1. CeFe4Al8 (I4/mmm): r2SCAN meta-GGA mean Bader charge (Ce) 1.24 e, mean Bader charge (Fe) -1.62 e, mean Bader charge (Al) 0.65 e